We ran r2SCAN+rVV10 with HSE06 band edges on InAs(110) with a P2O5(100) overlayer and found that its valence offset (film less substrate) is -5.85 eV and its conduction offset (film less substrate) is 1.47 eV.
When CuSbS2(001) covered by MoC(10-11) is calculated with r2SCAN+rVV10 (remark: this method failed a lab check: work of separation), the work of separation is 2.08 J/m².
When a vertical MoxW1−xSe2 (x = 0.75)/ZrSSe heterostructure of monolayers is calculated with r2SCAN+rVV10 with HSE06 band edges, the electron barrier from the lower sheet into the upper is 1.137 eV.
When CoSi2 in contact with BeTe(001) is calculated with r²SCAN, the interface energy is 1.61 J/m².
When the PbZrxTi1−xO3 (x = 0.5)/LaScO3 heterojunction grown on GdScO3(001) is calculated with a dielectric-dependent hybrid + SOC (remark: this method failed a lab check: barrier for electrons), the electron barrier from the first layer into the second is 2.198 eV.
We ran r2SCAN with HSE06 band edges on Cr3Si on AlGaN2(000-1) (remark: this method failed its lab check) and found that its electron barrier is 1.56 eV and its hole barrier is 2.63 eV.
When YPt3 on ZnO(000-1) is calculated with r²SCAN, the interface energy is -1.29 J/m².
We ran r2SCAN+rVV10 on BiCuS2(100) covered by ZnSnSb2(110) and found that its work of separation is 0.67 J/m², its shortest distance across is 2.29 Å and its interface dipole is 0.70 eV.
We ran r2SCAN+rVV10 on Lu2O3(110) covered by Dy2O3(110) and found that its work of separation is 3.43 J/m², its shortest distance across is 2.18 Å and its interface dipole is -0.60 eV.
We ran r2SCAN+rVV10 on TiS2(0001) covered by PtGe(011) (remark: this method failed a lab check: work of separation) and found that its work of separation is 0.78 J/m².
When a Rh(111)/ZnGa2O4(001) stack is calculated with r2SCAN+rVV10 with HSE06 band edges, the electron barrier is 1.38 eV.
When an Au(001)/VN(001) stack is calculated with r2SCAN+rVV10, the work of separation is 1.54 J/m², the work of adhesion (at most twice the metal's surface energy) is 1.54 J/m², the contact angle is 84 degrees and the spacing is 2.47 Å.
We ran r2SCAN+rVV10 on a Sb(0001)/layered boron nitride-structured BN(0001) stack (remark: this method failed its lab check) and found that its work of separation is 0.26 J/m², its work of adhesion (at most twice the metal's surface energy) is 0.26 J/m² and its contact angle is 97 degrees.
We ran HSE06 with r2SCAN's spin-orbit shift on HfSeS on WTeSe and found that its theoretical lower sheet's gap is 1.493 eV and its theoretical upper sheet's gap is 1.411 eV.
We ran r2SCAN+rVV10 on Ta2O5(100) covered by ZrGe(010) (remark: this method failed a lab check: work of separation) and found that its work of separation is 1.29 J/m².
When MoSe2(0001) covered by BaZnO2(10-10) is calculated with r2SCAN+rVV10, the work of separation is 0.44 J/m², the shortest distance across is 2.64 Å and the interface dipole is 0.21 eV.